First-principles data

crystal & symmetry & case & functional & remark & result \\
\hline
MgY2HfO6 & P21/c & neutral Mg vacancy, 40-atom cell & r²SCAN & - & avg. 1NN radial relaxation around the defect (+ outward, − inward) 0.085 Å; greatest distance moved by any host atom 0.163 Å \\
triclinic Bi2Ga14Se7Te12 & No. 1 & near configuration & r²SCAN & doubtful & defect–defect interaction energy (negative if attractive) -0.457 eV \\